With HISS, we obtain for orthorhombic intermetallic FePtNi2 (F222, no. 22) a mean density of states in a window of roughly ±0.4 eV centred on E_F of 0.316 states/eV per atom, a spin polarisation in the vicinity of the Fermi level of -38.70 % and a maximum local spin moment of 3.620 Bohr magnetons. With PET-OMat-S (machine-learned potential), we obtain for orthorhombic intermetallic RuAu5 (Cmmm, no. 65) an incompressibility of 145 GPa. Calculations on tetragonal AsGeTa (I4mm, no. 107) with DFT-PBEsol (remark: without LO-TO splitting) yield a maximum zone-center phonon frequency (no LO-TO splitting) of 241 cm^-1. Calculations on trigonal GeHf2N4 (P-3m1, no. 164) with DFT-PBEsol yield an average volume per atom of 13 A^3/atom. Calculations on orthorhombic intermetallic ZrIrPtAu (Pmmm, no. 47) with PET-OMat-S (machine-learned potential) yield a lowest zone-center optical phonon frequency (negative if imaginary) of 100.0 cm^-1. Calculations on Pd4Cu3 (R3) with DFT-PBEsol yield an incompressibility of 188 GPa. Calculations on VW2 (I4/mmm) with hybrid DFT (HSE06) yield a mean density of states in a window of roughly ±0.2 eV centred on E_F of 0.390 states/eV per atom and an average v_F of 7.607 10⁵ m/s. With hybrid DFT (HSE06), we obtain for triclinic Cs2H2SeTe (P1, no. 1) an average volume per atom of 38 A^3/atom. Calculations on cubic Cs3HO4Se (P-43m, no. 215) (constrained to the Cs3SO4H lattice) with hybrid DFT (HSE06) yield a lowest zone-center optical phonon frequency (negative if imaginary) of 12.02 cm^-1. Calculations on triclinic ordered Zn1.5Hg0.5WO4 (P1, no. 1) with hybrid DFT (HSE06) (remark: doubtful: the cell and its end members may not have kept one structure) yield a Zn2WO4–Hg2WO4 mixing energy (C2/c endmembers as reference) of -43.88 meV/atom. Calculations on trigonal C4NbSiTi2 (P3m1, no. 156) with r²SCAN+SOC yield a mean density of states in a window of roughly ±0.2 eV centred on E_F of 0.302 states/eV per atom. With DFT (r2SCAN), we obtain for orthorhombic InGa5As6 (indium gallium arsenide) (Pmm2, no. 25) a mass per unit volume of 5.345 g/cc, a mean distance to the closest neighbouring atom of 2.467 angstrom, a unit cell dimension a of 4.055 angstrom, a cell length b of 12.20 angstrom, a unit-cell edge length c of 5.736 angstrom and a mean As-site bond distance (CN = 4) of 2.487 angstrom. With DFT-PBEsol, we obtain for MgIn2SeS3 (P1) (+1.2% uniaxial strain along [100]) an E_strained − E_unstrained of 0.236 meV/atom and an axial stress under uniaxial loading (tensile positive) of 0.250 GPa. Calculations on tetragonal ordered In0.2Al0.8Sb (I-4m2, no. 119) (-1.6% biaxial strain parallel to (001)) with hybrid DFT (HSE06) yield a calculated bandgap energy of 1.6 eV. With DFT (r2SCAN), we obtain for cubic intermetallic LuIr4Au (F-43m, no. 216) a lowest zone-center optical phonon frequency (negative if imaginary) of -53.25 cm^-1. With hybrid DFT (HSE06), we obtain for In2GaAlAs4 (R3m) (on the lattice of In2GaAlP4) a calculated minimum direct energy gap of 1.326 eV.